Computed values

[r2SCAN+rVV10] La3PbC (lanthanum lead carbide) [#221], (110) slab (remark: perhaps lowered by a distortion): surface energy = 1.0 J/m^2
[r2SCAN+U] WO3 (tungsten oxide) [#113]: crystal density = 6.73 g/cm3, energy above the convex hull of competing phases = 9 meV atom⁻¹ [measured: WO3 (P21/c): density 7.16 g/cm³]
[r2SCAN+rVV10] La5Se4S4 [#82] (remark: the magnetic order is undecided): net spin moment = 0.1 Bohr magnetons per atom
[the study of adsorption in BEEF-vdW (on RPBE's structures)] Mn2AsTe [P-6m2], (10-11) surface, slab: large: BEEF-vdW error estimate for E_ads(O) = 0.13 eV
[r²SCAN] FeAlCrO4 (iron aluminum chromium oxide) [#74], (110) slab: VBM depth below vacuum = 3.6 eV
[r²SCAN] ScCo2P2 (scandium cobalt phosphide) [#139], hydrogen interstitial defect (remark: in a cell of 40 atoms): binding energy of a single interstitial H atom = -1.06 eV, V(host + one H atom) − V(host) = 3.2 Å³
[r²SCAN] Ni3In2Rh3O12 (nickel indium rhodium oxide) [#146]: largest atomic magnetic moment = 1.36 Bohr magnetons, spontaneous magnetization = 0.17 T, absolute spin polarisation at the Fermi level = 100 %, magnetic energy difference ΔE = E_other − EFM (lowest-energy other order) = 16.9 meV per magnetic atom
[r²SCAN] 3R-AgAlO2: clamped-ion permittivity ε∞ computed with the r2SCAN functional = 5.31
[r²SCAN] Cu2Zn2VW3O16 [P2]: net spin moment = 0.1 Bohr magnetons per atom
[GGA-PBEsol] CsLiB2C14 [Amm2]: G-modulus = 71 GPa, E = 177 GPa
[r²SCAN] Tl2Ce2O7 (thallium cerium oxide) [#227]: formation enthalpy = -2.2 eV/atom
[r²SCAN] CaY3CuAu3Si4 [#187]: crystal density = 7.24 g/cm3, energy above the convex hull of competing phases = 35 meV atom⁻¹, E_coh = 4.74 eV/atom, total density of states (TDOS) at EF = 0.54 per eV per atom
[r²SCAN] PdPtSe2 (palladium platinum selenide) [#131]: formation enthalpy = -0.4 eV/atom
[r²SCAN] ScCoP (scandium cobalt phosphide) [#62]: formation enthalpy = -1.1 eV/atom
[r²SCAN] BeGaAlSiN4 [#82]: net spin moment = 0.0 Bohr magnetons per atom
[r²SCAN] Sr16PtTe15O64 [P2] (remark: the magnetic order is undecided): largest atomic magnetic moment = 0.54 Bohr magnetons, spontaneous magnetization = 0.02 T
[r2SCAN+rVV10] Ag7Hg4AlSn3TcTe8Se8 [#1], (001) slab: surface energy = 0.3 J/m^2
[r2SCAN+U] ScV3O9 (scandium vanadium oxide) [#12]: B0 = 68 GPa
[r²SCAN] KNa3GeNb2TeO12 [#146]: formation enthalpy = -2.2 eV/atom
[r2SCAN+rVV10] SrZnSb2 (strontium zinc antimonide) [#62]: elongation of the Wulff polyhedron = 1.09, flatness of the Wulff construction = 1, dominant facet family's share of the equilibrium crystal shape (ECS) area = 44 %, Wulff-shape surface energy Σγ_hkl A_hkl/ΣA_hkl = 0.59 J/m^2, 5 nm particle formation energy = -0.555 eV/atom, sphericity Ψ of the equilibrium particle shape = 0.90
[r²SCAN] intermetallic LiHf3Al2 [#227]: net spin moment = 0.0 Bohr magnetons per atom
[r2SCAN+rVV10] W(NH3)O3 [#1]: mean atomic volume = 9 Å^3/atom
[r2SCAN+rVV10] LiIr [P-6m2]: formation enthalpy = -0.2 eV/atom
[r²SCAN] intermetallic CoNiAl2 [#225]: rms group velocity of electrons at the Fermi energy = 9.13 10⁵ m/s